Simulation summary

W3NaO8 in Amm2, #38 | r²SCAN | least plasma energy over polarisations: 3.29 eV | ratio of the second-greatest to the greatest of the three principal plasma energies: 0.97 | share of sunlight that a flat surface absorbs: 31 % | transmittance of daylight through a film 10 nm thick: 84 % | plasmonic quality −ε1/ε2 at 633 nm: 2.35 | reflectance at 633 nm: 81 %
NdCa4O5 in C2/m, #12 | r2SCAN, from the optical spectrum | plasma energy of the free electrons: 2.95 eV
CdOs5Ti6 in P4/mmm, #123 | r²SCAN | volume: 15.2 Å³/atom
half-Heusler NiZrGe | GGA-PBEsol | formation energy: -0.85 eV/atom
Tc5W2Ge2 in I4/mmm, #139 | phonons alone in r2SCAN, at 300 K | mean free path of electrons at 300 K in r2SCAN: 4.3 nm
TiWB2 in Amm2, (100) surface | r²SCAN | surface energy: 3.73 J/m2
Zn3RuNb2 in P63/mmc, #194 | a learned potential, on a structure that the potential relaxed and DFT didn't | volume by a learned potential, on a structure that it relaxed and DFT didn't: 14.95 Å³ per atom | formation energy by a learned potential, on a structure that it relaxed and DFT didn't: -0.125 eV per atom | energy above rivals by a learned potential, on a structure that it relaxed and DFT didn't: 111 meV per atom
chalcopyrite CuAlS2 in I-42d | DD-RSH-CAM with spin-orbit coupling | calculated excess of the least direct gap over the band gap by DD-RSH-CAM: 0.00 eV